Holes in yttrium molybdate [Pba2, no. 32] was studied in r²SCAN + SOC (remark: The holes are so heavy that they may hop rather than move in bands, which the calculation assumes), where its thermoelectric power at 300 K and a carrier density of 1e+18 cm⁻³ equals 816 μV K⁻¹, its thermoelectric power at 300 K and a carrier density of 1e+19 cm⁻³ equals 618 μV K⁻¹, its thermoelectric power at 300 K and a carrier density of 1e+20 cm⁻³ equals 420 μV K⁻¹ and its thermoelectric power at 300 K and a carrier density of 1e+21 cm⁻³ equals 224 μV K⁻¹.
N-type conduction in rubidium hexafluorobromate [R-3m, no. 166] was studied in r²SCAN + SOC (remark: The electrons are so heavy that they may hop rather than move in bands, which the calculation assumes), where its thermoelectric power at 300 K and a carrier density of 1e+18 cm⁻³ equals -780 μV K⁻¹, its thermoelectric power at 300 K and a carrier density of 1e+19 cm⁻³ equals -581 μV K⁻¹, its thermoelectric power at 300 K and a carrier density of 1e+20 cm⁻³ equals -383 μV K⁻¹ and its thermoelectric power at 300 K and a carrier density of 1e+21 cm⁻³ equals -185 μV K⁻¹.
Within HSE06 + SOC, n-type conduction in BaSr2Hf2O7 [I4/mmm, no. 139] is found to have a thermoelectric power at 300 K and a carrier density of 1e+18 cm⁻³ of -471 μV K⁻¹, a thermoelectric power at 300 K and a carrier density of 1e+19 cm⁻³ of -275 μV K⁻¹, a thermoelectric power at 300 K and a carrier density of 1e+20 cm⁻³ of -91 μV K⁻¹ and a thermoelectric power at 300 K and a carrier density of 1e+21 cm⁻³ of -19 μV K⁻¹.
Within HSE06 + SOC, holes in BaMg4Si3 [P4/mmm, no. 123] is found to have a thermoelectric power at 300 K and a carrier density of 1e+18 cm⁻³ of 31 μV K⁻¹, a thermoelectric power at 300 K and a carrier density of 1e+19 cm⁻³ of 32 μV K⁻¹, a thermoelectric power at 300 K and a carrier density of 1e+20 cm⁻³ of 39 μV K⁻¹ and a thermoelectric power at 300 K and a carrier density of 1e+21 cm⁻³ of 50 μV K⁻¹.
Within r²SCAN + SOC, holes in niobium oxytriiodide [C2, no. 5] (remark: The undoped crystal's own electrons and holes change the coefficient by 10 μV/K or more up to 10¹⁹ per cm³ at 900 K, and the second set's often at heavier doping and lower temperature too. Those values hang on the gap, and on giving electrons and holes the same relaxation time. r2SCAN usually makes a gap too narrow. HSE06 gives these bands a gap of 1.42 eV) is found to have a thermoelectric power at 300 K and a carrier density of 1e+18 cm⁻³ of 609 μV K⁻¹, a thermoelectric power at 300 K and a carrier density of 1e+19 cm⁻³ of 411 μV K⁻¹, a thermoelectric power at 300 K and a carrier density of 1e+20 cm⁻³ of 217 μV K⁻¹ and a thermoelectric power at 300 K and a carrier density of 1e+21 cm⁻³ of 40 μV K⁻¹.
Within r²SCAN + SOC, holes in zhangpeishanite (barium fluorochloride) is found to have a thermoelectric power at 300 K and a carrier density of 1e+18 cm⁻³ of 640 μV K⁻¹, a thermoelectric power at 300 K and a carrier density of 1e+19 cm⁻³ of 443 μV K⁻¹, a thermoelectric power at 300 K and a carrier density of 1e+20 cm⁻³ of 257 μV K⁻¹ and a thermoelectric power at 300 K and a carrier density of 1e+21 cm⁻³ of 113 μV K⁻¹.
Holes in LiBaB3S6 [Cc, no. 9] was studied in r²SCAN + SOC, where its thermoelectric power at 300 K and a carrier density of 1e+18 cm⁻³ equals 662 μV K⁻¹, its thermoelectric power at 300 K and a carrier density of 1e+19 cm⁻³ equals 464 μV K⁻¹, its thermoelectric power at 300 K and a carrier density of 1e+20 cm⁻³ equals 269 μV K⁻¹ and its thermoelectric power at 300 K and a carrier density of 1e+21 cm⁻³ equals 90 μV K⁻¹.
Within r²SCAN + SOC, n-type conduction in YBiTeO6 [P-31c, no. 163] is found to have a thermoelectric power at 300 K and a carrier density of 1e+18 cm⁻³ of -456 μV K⁻¹, a thermoelectric power at 300 K and a carrier density of 1e+19 cm⁻³ of -268 μV K⁻¹, a thermoelectric power at 300 K and a carrier density of 1e+20 cm⁻³ of -146 μV K⁻¹ and a thermoelectric power at 300 K and a carrier density of 1e+21 cm⁻³ of -73 μV K⁻¹.
Within r²SCAN + SOC, holes in Ba2OSe [P4/nmm, no. 129] is found to have a thermoelectric power at 300 K and a carrier density of 1e+18 cm⁻³ of 644 μV K⁻¹, a thermoelectric power at 300 K and a carrier density of 1e+19 cm⁻³ of 446 μV K⁻¹, a thermoelectric power at 300 K and a carrier density of 1e+20 cm⁻³ of 254 μV K⁻¹ and a thermoelectric power at 300 K and a carrier density of 1e+21 cm⁻³ of 93 μV K⁻¹.
Within HSE06 + SOC, n-type conduction in Sc11Nb3O24 [P1, no. 1] (remark: The electrons are so heavy that they may hop rather than move in bands, which the calculation assumes) is found to have a thermoelectric power at 300 K and a carrier density of 1e+18 cm⁻³ of -704 μV K⁻¹, a thermoelectric power at 300 K and a carrier density of 1e+19 cm⁻³ of -506 μV K⁻¹, a thermoelectric power at 300 K and a carrier density of 1e+20 cm⁻³ of -309 μV K⁻¹ and a thermoelectric power at 300 K and a carrier density of 1e+21 cm⁻³ of -117 μV K⁻¹.
N-type conduction in holmium hydride oxide [F-43m, no. 216] was studied in HSE, where its thermoelectric power at 300 K and a carrier density of 1e+18 cm⁻³ equals -592 μV K⁻¹, its thermoelectric power at 300 K and a carrier density of 1e+19 cm⁻³ equals -395 μV K⁻¹, its thermoelectric power at 300 K and a carrier density of 1e+20 cm⁻³ equals -205 μV K⁻¹ and its thermoelectric power at 300 K and a carrier density of 1e+21 cm⁻³ equals -65 μV K⁻¹.
Within HSE06 + SOC, holes in potassium metaborate [R-3c, no. 167] is found to have a thermoelectric power at 300 K and a carrier density of 1e+18 cm⁻³ of 653 μV K⁻¹, a thermoelectric power at 300 K and a carrier density of 1e+19 cm⁻³ of 455 μV K⁻¹, a thermoelectric power at 300 K and a carrier density of 1e+20 cm⁻³ of 261 μV K⁻¹ and a thermoelectric power at 300 K and a carrier density of 1e+21 cm⁻³ of 94 μV K⁻¹.
Holes in La4N2S3 [C2/m, no. 12] was studied in HSE06 + SOC, where its thermoelectric power at 300 K and a carrier density of 1e+18 cm⁻³ equals 566 μV K⁻¹, its thermoelectric power at 300 K and a carrier density of 1e+19 cm⁻³ equals 370 μV K⁻¹, its thermoelectric power at 300 K and a carrier density of 1e+20 cm⁻³ equals 187 μV K⁻¹ and its thermoelectric power at 300 K and a carrier density of 1e+21 cm⁻³ equals 71 μV K⁻¹.
N-type conduction in C16H14K2N6O5 [C2, no. 5] was studied in HSE06 + SOC, where its thermoelectric power at 300 K and a carrier density of 1e+18 cm⁻³ equals -611 μV K⁻¹, its thermoelectric power at 300 K and a carrier density of 1e+19 cm⁻³ equals -413 μV K⁻¹, its thermoelectric power at 300 K and a carrier density of 1e+20 cm⁻³ equals -215 μV K⁻¹ and its thermoelectric power at 300 K and a carrier density of 1e+21 cm⁻³ equals -40 μV K⁻¹.
N-type conduction in L12 TiPt3 [Pm-3m, no. 221] was studied in r²SCAN + SOC (remark: The undoped crystal's own electrons and holes change the coefficient by 10 μV/K or more up to 10²¹ per cm³ at 300 K, up to 10²¹ at 600 K and up to 10²¹ at 900 K, and the second set's often at heavier doping and lower temperature too. Those values hang on the overlap, and on giving electrons and holes the same relaxation time. HSE06 gives these bands no gap), where its thermoelectric power at 300 K and a carrier density of 1e+18 cm⁻³ equals -13 μV K⁻¹, its thermoelectric power at 300 K and a carrier density of 1e+19 cm⁻³ equals -13 μV K⁻¹, its thermoelectric power at 300 K and a carrier density of 1e+20 cm⁻³ equals -14 μV K⁻¹ and its thermoelectric power at 300 K and a carrier density of 1e+21 cm⁻³ equals -20 μV K⁻¹.
Holes in dibismuth trimolybdenum dodecaoxide [P21/c, no. 14] was studied in HSE, where its thermoelectric power at 300 K and a carrier density of 1e+18 cm⁻³ equals 604 μV K⁻¹, its thermoelectric power at 300 K and a carrier density of 1e+19 cm⁻³ equals 406 μV K⁻¹, its thermoelectric power at 300 K and a carrier density of 1e+20 cm⁻³ equals 214 μV K⁻¹ and its thermoelectric power at 300 K and a carrier density of 1e+21 cm⁻³ equals 62 μV K⁻¹.
Within r²SCAN + SOC, holes in RbOH·H2O [Cmc21, no. 36] (remark: The holes are so heavy that they may hop rather than move in bands, which the calculation assumes) is found to have a thermoelectric power at 300 K and a carrier density of 1e+18 cm⁻³ of 862 μV K⁻¹, a thermoelectric power at 300 K and a carrier density of 1e+19 cm⁻³ of 664 μV K⁻¹, a thermoelectric power at 300 K and a carrier density of 1e+20 cm⁻³ of 465 μV K⁻¹ and a thermoelectric power at 300 K and a carrier density of 1e+21 cm⁻³ of 267 μV K⁻¹.
Within r²SCAN + SOC, holes in BiMg2O2(PO4) [Cmcm] is found to have a thermoelectric power at 300 K and a carrier density of 1e+18 cm⁻³ of 733 μV K⁻¹, a thermoelectric power at 300 K and a carrier density of 1e+19 cm⁻³ of 535 μV K⁻¹, a thermoelectric power at 300 K and a carrier density of 1e+20 cm⁻³ of 338 μV K⁻¹ and a thermoelectric power at 300 K and a carrier density of 1e+21 cm⁻³ of 153 μV K⁻¹.
Within HSE06 + SOC, holes in tungsten diselenide [P63mc, no. 186] is found to have a thermoelectric power at 300 K and a carrier density of 1e+18 cm⁻³ of 509 μV K⁻¹, a thermoelectric power at 300 K and a carrier density of 1e+19 cm⁻³ of 317 μV K⁻¹, a thermoelectric power at 300 K and a carrier density of 1e+20 cm⁻³ of 160 μV K⁻¹ and a thermoelectric power at 300 K and a carrier density of 1e+21 cm⁻³ of 31 μV K⁻¹.
Within r²SCAN + SOC, n-type conduction in LuBi2O4I [P4/mmm, no. 123] is found to have a thermoelectric power at 300 K and a carrier density of 1e+18 cm⁻³ of -330 μV K⁻¹, a thermoelectric power at 300 K and a carrier density of 1e+19 cm⁻³ of -150 μV K⁻¹ and a thermoelectric power at 300 K and a carrier density of 1e+20 cm⁻³ of -41 μV K⁻¹.
Within HSE06 + SOC, holes in α-LiNbWO6 is found to have a thermoelectric power at 300 K and a carrier density of 1e+18 cm⁻³ of 612 μV K⁻¹, a thermoelectric power at 300 K and a carrier density of 1e+19 cm⁻³ of 415 μV K⁻¹, a thermoelectric power at 300 K and a carrier density of 1e+20 cm⁻³ of 223 μV K⁻¹ and a thermoelectric power at 300 K and a carrier density of 1e+21 cm⁻³ of 65 μV K⁻¹.
Holes in copper magnesium tin sulfide [I-42m, no. 121] was studied in HSE06 + SOC, where its thermoelectric power at 300 K and a carrier density of 1e+18 cm⁻³ equals 600 μV K⁻¹, its thermoelectric power at 300 K and a carrier density of 1e+19 cm⁻³ equals 403 μV K⁻¹, its thermoelectric power at 300 K and a carrier density of 1e+20 cm⁻³ equals 218 μV K⁻¹ and its thermoelectric power at 300 K and a carrier density of 1e+21 cm⁻³ equals 75 μV K⁻¹.
Within r²SCAN + SOC, electrons in LiCa4B3N6 [Im-3m] is found to have a thermoelectric power at 300 K and a carrier density of 1e+18 cm⁻³ of -383 μV K⁻¹, a thermoelectric power at 300 K and a carrier density of 1e+19 cm⁻³ of -194 μV K⁻¹ and a thermoelectric power at 300 K and a carrier density of 1e+20 cm⁻³ of -60 μV K⁻¹.
Within r²SCAN + SOC, holes in RbC2N7O6 [P-1] (remark: The holes are so heavy that they may hop rather than move in bands, which the calculation assumes) is found to have a thermoelectric power at 300 K and a carrier density of 1e+18 cm⁻³ of 728 μV K⁻¹, a thermoelectric power at 300 K and a carrier density of 1e+19 cm⁻³ of 529 μV K⁻¹, a thermoelectric power at 300 K and a carrier density of 1e+20 cm⁻³ of 329 μV K⁻¹ and a thermoelectric power at 300 K and a carrier density of 1e+21 cm⁻³ of 117 μV K⁻¹.